{"compound": "Ti4BC3", "space_group": "Cm", "method": "DFT-r2SCAN", "remark": "doubtful: the cell and its end members may not have kept one structure", "alloy formation enthalpy from the Cmcm parent compounds TiB and TiC [meV per atom]": 375.4}